Computed values

When oxygen vacancy (V_O) in amorphous indium gallium zinc oxide with In:Ga:Zn = 2:1:3 (162-atom supercell, sample 2) is calculated with DD-PBE0 (remark: a learned potential made the glass; not checked against measurements; corrected for the glass's own relaxation), the long-range diffusion barrier relative to the most stable site, q = +2 is 0.95 eV.
We ran HSE06 on an O vacancy in amorphous Ga-Zn oxide (Ga:Zn = 1:5) (150-atom sample no. 3) (remark: a learned potential made the glass; not checked against measurements) and found that its long-range diffusion barrier relative to the most stable site, q = +2 is 1.73 eV.
We ran DD-PBE0 on interstitial H in a non-crystalline In-Ga-Zn mixed oxide (In:Ga:Zn = 3:1:1 by moles of metal) (168-atom supercell, sample 1) (remark: a learned potential made the glass; the activation energy is too high, to judge by measurements) and found that its long-range diffusion barrier relative to the most stable site, q = +1 is 1.31 eV.
When interstitial H in amorphous Ga-Zn oxide (Ga:Zn = 1:2) (156-atom sample no. 2) is calculated with HSE06 (relaxed in HSE06) (remark: a learned potential made the glass; the activation energy is too high, to judge by measurements), the long-range diffusion barrier relative to the most stable site, q = +1 is 1.60 eV.
When an O vacancy in amorphous InGaZnO4 (168-atom sample no. 1) is calculated with HISS (remark: a learned potential made the glass; not checked against measurements; the highest saddle's energy is only estimated), the long-range diffusion barrier relative to the most stable site, q = +2 is 1.70 eV.
We ran r2SCAN on O-site vacancy in 1:1 In:Zn amorphous oxide (cation atomic ratio) (162-atom supercell, sample 2) (remark: a learned potential made the glass; not checked against measurements) and found that its long-range diffusion barrier relative to the most stable site, q = +2 is 1.29 eV.
When H_i in a-In2O3 (180-atom supercell, sample 3) is calculated with HISS (remark: a learned potential made the glass; the activation energy is too high, to judge by measurements; the highest saddle's energy is only estimated), the long-range diffusion barrier relative to the most stable site, q = +1 is 1.51 eV.
When O-site vacancy in 1:2 In:Zn amorphous oxide (cation atomic ratio) (156-atom supercell, sample 6) is calculated with HSE06 (relaxed in HSE06) (remark: a learned potential made the glass; not checked against measurements; the highest saddle's energy is only estimated), the long-range diffusion barrier relative to the most stable site, q = +2 is 1.39 eV.
When oxygen vacancy (V_O) in amorphous indium gallium zinc oxide with In:Ga:Zn = 1:3:2 (168-atom supercell, sample 3) is calculated with HSE06 (remark: a learned potential made the glass; not checked against measurements), the long-range diffusion barrier relative to the most stable site, q = +2 is 1.30 eV.
We ran HSE06 (relaxed in HSE06) on oxygen vacancy (V_O) in amorphous indium gallium zinc oxide with In:Ga:Zn = 3:2:1 (174-atom supercell, sample 8) (remark: a learned potential made the glass; not checked against measurements) and found that its long-range diffusion barrier relative to the most stable site, q = +2 is 1.34 eV.
When O-site vacancy in 5:1 Ga:Zn amorphous oxide (cation atomic ratio) (mean across samples) is calculated with HSE06 (relaxed in HSE06) (remark: a learned potential made the glass; not checked against measurements), the long-range diffusion barrier relative to the most stable site, q = +2 is 1.66 eV.
We ran DD-PBE0 on interstitial H in amorphous Ga-Zn oxide (Ga:Zn = 1:1) (mean over samples) (remark: a learned potential made the glass; the activation energy is too high, to judge by measurements) and found that its long-range diffusion barrier relative to the most stable site, q = +1 is 1.35 eV.
When interstitial H in amorphous In-Ga-Zn oxide (In:Ga:Zn = 1:4:1) (174-atom sample no. 2) is calculated with r2SCAN (remark: a learned potential made the glass; the activation energy is too high, to judge by measurements), the long-range diffusion barrier relative to the most stable site, q = +1 is 1.38 eV.
We ran r2SCAN on interstitial H in a non-crystalline In-Ga-Zn mixed oxide (In:Ga:Zn = 1:1:4 by moles of metal) (156-atom supercell, sample 2) (remark: a learned potential made the glass; the activation energy is too high, to judge by measurements) and found that its long-range diffusion barrier relative to the most stable site, q = +1 is 1.28 eV.
We ran HISS on interstitial H in non-crystalline In-Zn oxide of metal ratio In:Zn = 2:1 (168-atom supercell, sample 5) (remark: a learned potential made the glass; the activation energy is too high, to judge by measurements) and found that its long-range diffusion barrier relative to the most stable site, q = +1 is 1.46 eV.
We ran HSE06 (relaxed in HSE06) on oxygen vacancy (V_O) in amorphous indium gallium zinc oxide with In:Ga:Zn = 2:1:1 (171-atom supercell, sample 1) (remark: a learned potential made the glass; not checked against measurements; corrected for the glass's own relaxation) and found that its long-range diffusion barrier relative to the most stable site, q = +2 is 1.50 eV.
When interstitial H in a non-crystalline In-Ga-Zn mixed oxide (In:Ga:Zn = 10:1:1 by moles of metal) (mean across samples) is calculated with HISS (remark: a learned potential made the glass; the activation energy is too high, to judge by measurements), the long-range diffusion barrier relative to the most stable site, q = +1 is 1.74 eV.
When an O vacancy in amorphous In-Ga-Zn oxide (In:Ga:Zn = 4:2:3) (168-atom sample no. 5) is calculated with r2SCAN (remark: a learned potential made the glass; not checked against measurements), the long-range diffusion barrier relative to the most stable site, q = +2 is 1.45 eV.
We ran DD-PBE0 on H_i in a-Ga2O3 (180-atom supercell, sample 3) (remark: a learned potential made the glass; the activation energy is too high, to judge by measurements) and found that its long-range diffusion barrier relative to the most stable site, q = +1 is 1.39 eV.
We ran HSE06 (relaxed in HSE06) on interstitial H in amorphous Ga-Zn oxide (Ga:Zn = 2:1) (168-atom sample no. 8) (remark: a learned potential made the glass; the activation energy is too high, to judge by measurements) and found that its long-range diffusion barrier relative to the most stable site, q = +1 is 1.38 eV.
We ran HSE06 on an O vacancy in amorphous In-Zn oxide (In:Zn = 1:5) (150-atom sample no. 6) (remark: a learned potential made the glass; not checked against measurements) and found that its long-range diffusion barrier relative to the most stable site, q = +2 is 1.15 eV.
When interstitial H in a non-crystalline In-Ga-Zn mixed oxide (In:Ga:Zn = 1:1:2 by moles of metal) (162-atom supercell, sample 2) is calculated with DD-PBE0 (remark: a learned potential made the glass; the activation energy is too high, to judge by measurements), the long-range diffusion barrier relative to the most stable site, q = +1 is 1.23 eV.
When interstitial H in a non-crystalline In-Ga-Zn mixed oxide (In:Ga:Zn = 4:1:1 by moles of metal) (174-atom supercell, sample 2) is calculated with HISS (remark: a learned potential made the glass; the activation energy is too high, to judge by measurements; the highest saddle's energy is only estimated), the long-range diffusion barrier relative to the most stable site, q = +1 is 1.41 eV.
When interstitial H in a non-crystalline In-Ga-Zn mixed oxide (In:Ga:Zn = 2:3:1 by moles of metal) (174-atom supercell, sample 3) is calculated with HISS (remark: a learned potential made the glass; the activation energy is too high, to judge by measurements; the highest saddle's energy is only estimated), the long-range diffusion barrier relative to the most stable site, q = +1 is 1.35 eV.
We ran HSE06 (relaxed in HSE06) on interstitial H in amorphous In-Ga-Zn oxide (In:Ga:Zn = 5:1:3) (mean over samples) (remark: a learned potential made the glass; the activation energy is too high, to judge by measurements) and found that its long-range diffusion barrier relative to the most stable site, q = +1 is 1.51 eV.
We ran DD-PBE0 on interstitial H in a non-crystalline In-Ga-Zn mixed oxide (In:Ga:Zn = 3:1:2 by moles of metal) (168-atom supercell, sample 1) (remark: a learned potential made the glass; the activation energy is too high, to judge by measurements) and found that its long-range diffusion barrier relative to the most stable site, q = +1 is 1.08 eV.
We ran r2SCAN on O-site vacancy in 3:1 In:Ga amorphous oxide (cation atomic ratio) (180-atom supercell, sample 5) (remark: a learned potential made the glass; not checked against measurements; corrected for the glass's own relaxation) and found that its long-range diffusion barrier relative to the most stable site, q = +2 is 1.43 eV.
When interstitial H in non-crystalline In-Ga oxide of metal ratio In:Ga = 2:1 (180-atom supercell, sample 2) is calculated with r2SCAN (remark: a learned potential made the glass; the activation energy is too high, to judge by measurements), the long-range diffusion barrier relative to the most stable site, q = +1 is 1.26 eV.
We ran HSE06 (relaxed in HSE06) on oxygen vacancy (V_O) in amorphous indium gallium zinc oxide with In:Ga:Zn = 1:2:1 (171-atom supercell, sample 1) (remark: a learned potential made the glass; not checked against measurements) and found that its long-range diffusion barrier relative to the most stable site, q = +2 is 1.57 eV.
When an O vacancy in amorphous In-Ga-Zn oxide (In:Ga:Zn = 5:1:6) (162-atom sample no. 5) is calculated with HSE06 (relaxed in HSE06) (remark: a learned potential made the glass; not checked against measurements), the long-range diffusion barrier relative to the most stable site, q = +2 is 1.15 eV.
We ran r2SCAN on interstitial H in non-crystalline In-Ga oxide of metal ratio In:Ga = 1:1 (mean across samples) (remark: a learned potential made the glass; the activation energy is too high, to judge by measurements) and found that its long-range diffusion barrier relative to the most stable site, q = +1 is 1.46 eV.